crystal & space group & case & method & remark & result \\
\hline
3C-CSi & F-43m & interstitial gold atom, using elemental reference phases for the atomic chemical potentials & DFT-HSE06 & a lower state may be missing; the guest may have taken a host atom's site; not checked against measurements & defect formation energy at the valence band maximum (q = +2) 7.59 eV \\
amorphous In-Ga-Zn-O (In:Ga:Zn = 1:4:1) & - & Ga atom (bonded to 4 O; 2.64 Å from the defect) at an O vacancy (charge +2; the missing O was bonded to 2 Ga and 1 Zn; nearest metals Ga at 2.3 Å, Zn at 2.4 Å, Ga at 2.6 Å, Ga at 3.5 Å and Ga at 3.6 Å) & HSE06 on r2SCAN geometries & such values missed their lab check; a learned potential made the glass & ⁷¹Ga quadrupole coupling C_Q (eQV_zz/h) 24.6 MHz \\
low quartz (O2Si) & - & nitrogen–sulfur defect pair (N_O–S_O), energetically preferred configuration in each charge state & DD-r2SCAN & the supercell may bias an open shell's anisotropy; not checked against measurements & algebraically smallest eigenvalue of Pij, the elastic dipole tensor, in the 0 charge state (positive if the crystal expands) 1.8 eV; intermediate principal elastic dipole component, charge 0 (sign convention: positive = expansive) 3.6 eV; largest principal value of the elastic dipole tensor in charge state 0 (positive for lattice expansion) 9.6 eV \\
surface reaction SiHCl3_ad → SiHCl2_ad + Cl_ad on Si-terminated NiSi2(111) in the presence of 15.6 coadsorbed Ni per nm² & - & 1.15 nm² surface supercell & rev-vdW-DF2 & this method missed its lab check on clean surfaces' barriers; a reactant or product has no intact minimum & Ea,rev (from separately adsorbed products) 0.64 eV; apparent activation barrier, referenced to the gas-phase reactant -1.25 eV; change in apparent activation energy relative to the clean surface, both measured from the gas phase -1.34 eV \\
an isolated pair of neutral Os and Ir atoms & - & lowest electronic state found, relative to the separate atoms & scalar-relativistic PBE0 & not checked against measurements; lacks spin-orbit coupling, which matters here & interatomic potential at 1.1 Å 180.5 eV; interatomic potential at 1.2 Å 108.2 eV; interatomic potential at 1.3 Å 63.70 eV; interatomic potential at 1.4 Å 36.36 eV; interatomic potential at 1.5 Å 19.66 eV; interatomic potential at 1.6 Å 9.558 eV \\
otherwise H-covered Si(001)-2×1 & - & reaction F* + H* → HF(g) (recombinative desorption) at facing atoms of two dimer rows (Si-F and Si-H), 2.36 nm² cell & r2SCAN+rVV10 & its k-points omit Γ, so the gap may be too wide & E_LUMO − E_vac of the slab after reaction, with any gaseous byproduct removed -3.90 eV \\
hydroxylated bixbyite In2O3(111), with 3.4 bridging OH per nm² & - & reaction O-H* + ZrCp(NMe2)3 → O-Zr(C5H5)(NMe2)2* + HNMe2 (first ligand exchange), 1.78 nm² cell & rev-vdW-DF2//r2SCAN+rVV10 & not checked against measurements & adsorption energy before reaction, E(adsorbed) − E(separated) -1.21 eV; net reaction energy including product desorption, from separated reactants to separated products -0.61 eV; reaction energy at the most stable site found, from separated reactants to separated products -1.48 eV; reaction energy to the adsorbed product state, referenced to the separated reactants, before desorption -1.43 eV; energy needed to release the adsorbed product into the gas phase 0.83 eV \\
wurtzite ZnS doped with 33.3% Cd on the cation sites & - & stress-free, single Zn32Cd16S48 special quasirandom structure, lowest-barrier path found without constraints for polarization reversal in 48 formula units & r2SCAN+rVV10 & not checked against measurements & barrier height for polarization switching 81.1 meV per formula unit \\
clean (111) surface of nickel & - & surface Ni atom (bonded to 9 Ni, and to Mo of the adsorbate; 0.1 Å below the adsorbate-free surface's top heavy atom) beside reacted MoO2Cl2 (split into ClMoO2 (on Ni) and Cl (on Ni)), surface coverage 1.20 nm⁻² & r2SCAN ΔSCF on r2SCAN+rVV10 geometries & its lab check passed, but had no case like this; other products may be lower; about the mean of a spin-split line & Ni 2p3/2 chemical shift referenced to the substrate's own Ni 2p3/2 line 0.66 eV; Ni 2p3/2 initial-state shift vs. the substrate line 0.16 eV; final-state term of ΔEB(Ni 2p3/2) relative to the substrate peak 0.50 eV \\
monoclinic O2Zr & P21/c & iron atom occupying a zirconium lattice site, net charge: -1, number of unpaired electrons: 5 & HSE06 (partly with r2SCAN force constants) + T-matrix & not checked against measurements; the defect's scattering is probably a little low; a charged defect's resonance can depend on the cell's size; leaves out scattering by the defect's spin or reorientation; the host's anharmonic force constants fit less well than usual & lowest phonon scattering resonance frequency (sharp or broad) from phase-shift analysis 2.9 THz \\
GaN & P63mc & substitutional Y on the Ga site at a perfect basal ⟨a⟩ screw dislocation, Burgers vector 1/3⟨11-20⟩, line along ⟨11-20⟩, core structure: shuffle set, in the middle of a six-membered ring, one defect per 12.7 Å of line & HSE06 on r2SCAN geometries & the same calculation in r2SCAN missed its lab check in Si & dislocation binding energy for a Fermi level 0.16 eV above the valence band maximum, positive if attractive 1.72 eV; dislocation binding energy for a Fermi level 2.98 eV above the valence band maximum, positive if attractive 1.72 eV \\
β-Si3N4(0001) with 6.0 NH2 and 6.0 NH per nm² & - & band of the N-H stretch of weakly hydrogen-bonded NH bonded to two Si (the higher in wavenumber of 2 such; one mode per cell) at the reacting site before the step N-HfCl3* + NH3 → N-HfCl2(NH2)* + HCl (earlier: HfCl4 binds at N-H and loses Cl as HCl), 1.5 nm² cell & DFT-PBEsol & not checked against measurements; rough, from few k-points & infrared intensity per cell, sum of the two in-plane polarizations 82 km/mol \\
clean AlN(10-10) slab & - & N atom (in C3H8N; bonded to 2 C, and to Al of the surface) of reacted Hf(NEtMe)4 (split into C9H24HfN3 (on Al and N) and C3H8N (on Al)), surface coverage 0.59 nm⁻² & r2SCAN+rVV10 & other products may be lower & shortest N–C bond length 1.45 angstrom; largest bonded N–C distance 1.49 angstrom; N–Al bond length to the surface 1.89 angstrom; vertical position with respect to the top non-H surface atom prior to adsorption 2.0 angstrom \\
monoclinic (P21/c) ZrO2 with Ba on 3.12% of the cation sites and W on 3.12% of the cation sites & - & stress-free, one quasi-random Zr30BaWO64 cell & DFT (LDA) & not checked against measurements & theoretical energy band gap (counting any defect levels) 2.13 eV \\
F-Ge(110) surface with each top Ge atom singly terminated & - & etch step (*Ge)(*GeF)GeF2 + HF(g) → (*Ge)GeF3 + *GeHF (HF breaking the Ge-Ge chain bond; once the site has reacted with 1 F2), 1.36 nm² supercell & r2SCAN+rVV10 & - & Ge-F distance at the transition state (a bond that the reaction forms) 2.02 Å; Ge-H distance at the transition state (a bond that the reaction forms) 2.09 Å; scissile F–H bond length in the transition structure 1.01 angstrom; TS bond distance of the Ge–Ge bond cleaved in the reaction 3.35 angstrom \\
atomic F on the Al-terminated NiAl(100) surface & - & the most weakly bound atom of an adsorbed layer of 4.5 F atoms/nm² (3 per cell), with the others left on the surface, most stable site & rev-vdW-DF2 & metastable, as a structure with another adatom moved lies lower & lowest of the three F normal-mode frequencies in a rigid host 148 cm-1; F vibrational frequency (second highest of three modes, frozen lattice) 200 cm-1; ν_max(F) (highest of 3 modes, fixed host) 381 cm-1 \\
wurtzite InN & P63mc & selenium atom occupying a nitrogen lattice site, using elemental reference phases for the atomic chemical potentials & DFT-HSE06 & an unsure finite-size correction; not checked against measurements & ΔHf (EF = E_VBM + Eg/2) -1.47 eV; thermodynamically stable charge state at EF = E_VBM + Eg/2 1 e; defect formation energy at the valence band maximum (q = +1) -1.81 eV \\
unsupported monolayer h-BN & - & one impact of a neutral 25 eV Ne atom, normal incidence, on a line 0.71 Å from B and 0.73 Å from N, both at the top, slab at 0 K, depth measured down from the highest host atom, negative above it & r2SCAN molecular dynamics & one trajectory, not a mean & increase in potential energy at t = 94 fs 12.31 eV; increase in potential energy at t = 174.8 fs 10.51 eV \\
aluminum grain-boundary diffusion along the CSL Σ5 (210)[001] symmetric tilt boundary in face-centred cubic iridium & - & - & DFT-PBEsol & the same calculation in r2SCAN missed its lab check & activation enthalpy of diffusion in the [001] direction, including any defect formation enthalpy 2.66 eV; activation enthalpy of diffusion in the [1-20] direction, including any defect formation enthalpy 3.42 eV; activation energy in the easiest direction minus the bulk value -1.79 eV; lowest grain-boundary diffusion activation energy relative to bulk, including the segregation energy -2.25 eV \\
wurtzite OZn & - & tellurium atom occupying an oxygen lattice site, charge +1, spin 1/2, about C1 symmetry, nucleus: O with 4 Zn at 1.94 to 2.00 Å, 3.21 Å from the atom with the most spin & DFT-HSE06 & - & ¹⁷O Fermi contact term -18.5 MHz; anisotropic ¹⁷O hyperfine coupling constant b (A∥ = a + 2b) -9.84 MHz; ¹⁷O NQCC -1.63 MHz; asymmetry parameter of the electric-field-gradient (EFG) tensor 0.29; N↑ − N↓ in the atom's Voronoi cell 0.059 electrons; PAW-sphere s spin population of the atom 0.003 electrons \\
aminated monoclinic HfO2(001), with 3.8 bridging NH2 and 3.8 bridging OH per nm² & - & Co atom (in C7H5CoO2; bonded to 7 C) of reacted CoCp(CO)2 (turned into C7H7CoNO2 (with NH2 from the slab, on Hf)), coverage 0.95 per nm² & r2SCAN on r2SCAN+rVV10 geometries & the surface is metastable, as it has a lower form; other products may be lower & atoms-in-molecules (AIM) charge on Co in the ground state 0.56 e; Bader charge on core-ionised Co, counting the hole's positive charge 0.47 e; increase in the adsorbate's Bader electron population with the core hole (an overestimate of the charge transfer) 0.22 \\
O-deficient orthorhombic Pca2_1 Hf0.5Zr0.5O2 with uncompensated vacancies on 3.12% of the O sites & - & film constrained in plane to the (001) net of the polar phase, biaxially strained by -2%, own lowest-energy orientation, alloy modeled by one Hf16Zr16O62 SQS & DFT (LDA) & not checked against measurements & shortest lattice parameter of the pseudocubic cell 4.898 angstrom; pseudocubic lattice parameter bpc, with apc ≤ bpc ≤ cpc 5.091 angstrom; longest pseudocubic axis 5.207 angstrom \\
a-In-Ga-O (cation ratio In:Ga = 1:5) & - & O atom (neighbours Ga at 1.82 Å (which has 4 O), Ga at 1.96 Å (5 O), In at 2.04 Å (5 O)), sample 3, generated by quenching, no defect introduced, smeared by 1 eV, energy axis anchored to the peak position measured for ZnO & LAK with a full core hole on r2SCAN geometries & not checked against measurements; a learned potential made the glass & σ_peak (O K-edge absorption, 1st of 2 peaks) 0.93 Mb; O K-edge absorption cross section at the 2nd of 2 peaks 0.90 Mb \\
tetragonal F2Mg & - & interstitial silver atom & r2SCAN with HSE06 band edges & a lower state may be missing; an unsure finite-size correction; the guest may have taken a host atom's site; such peaks were too low in GaN & luminescence band maximum for radiative capture of an electron by the defect with charge +2 5.29 eV \\